1. Co2NaAs2 [I4/mmm, No. 139]: r2SCAN meta-GGA volumetric mass density 5.68 g cm⁻³, formation energy ΔEcp relative to the most competing phases -5 meV/atom, atomization energy per atom 3.56 eV atom⁻¹, electronic DOS g(EF) 0.39 per eV per atom
2. BaS3 [P-421m]: r2SCAN meta-GGA volumetric mass density 3.85 g cm⁻³, formation energy ΔEcp relative to the most competing phases -28 meV/atom, atomization energy per atom 4.01 eV atom⁻¹ [measured: density = 3.94 g/cm³ (single crystal, X-ray density, X-ray diffraction)]
3. RbGeTaS5 [P-1, No. 2]: r2SCAN+rVV10 volumetric mass density 4.19 g cm⁻³, formation energy ΔEcp relative to the most competing phases -19 meV/atom, atomization energy per atom 4.58 eV atom⁻¹ [measured: RbGeTaS5 (triclinic): density = 4.149 g/cm³ (calculated from X-ray cell)]
4. K2SeO3 [P-3, No. 147]: r2SCAN meta-GGA volumetric mass density 3.01 g cm⁻³, formation energy ΔEcp relative to the most competing phases -87 meV/atom, atomization energy per atom 3.73 eV atom⁻¹ [measured: K2SeO3 (phase not stated): density = 2.851 g/cm³]
5. GaBr2O6Cl [C2, No. 5]: r2SCAN meta-GGA volumetric mass density 3.22 g cm⁻³, atomization energy per atom 2.59 eV atom⁻¹
6. Ca2MgNi3N3 [P-62m]: r2SCAN meta-GGA volumetric mass density 3.67 g cm⁻³, formation energy ΔEcp relative to the most competing phases 148 meV/atom, atomization energy per atom 4.33 eV atom⁻¹, electronic DOS g(EF) 0.42 per eV per atom
7. Sn2Zn2Sr [I4/mmm, No. 139]: DFT (PBEsol) volumetric mass density 6.41 g cm⁻³, electronic DOS g(EF) 0.23 per eV per atom
8. Pt2Na2B [P4/mbm, No. 127]: DFT (PBEsol) volumetric mass density 9.32 g cm⁻³, electronic DOS g(EF) 0.14 per eV per atom